DFT results

Zn_Al near the a-Al2O3/a-InGaZnO4 interface, d = 0.9 Å from interface 1 into a-Al2O3, local coordination 4 × O | TASK (remark: one site in one model; shallow levels aren't counted; includes a wider rearrangement of the stack) | stable charge state at the a-InGaZnO4 VBM 0.00 e | stable charge state at the CBM of amorphous InGaZnO4 -1 e
N replacing O, with added H, close to the interface of the a-SiO2/a-InGaZnO4 heterostructure, model no. 2, 1.5 angstroms inside the InGaZnO4 (amorphous) from interface 1 | HISS (remark: one site in one model; shallow levels aren't counted; the passivant doesn't stay bonded at the defect; a nearby site is lower; a lower state of another sort isn't counted; includes a wider rearrangement of the stack; a more oxidized form may be more stable; its depth differs with its charge) | stable charge state at the a-InGaZnO4 VBM 6 e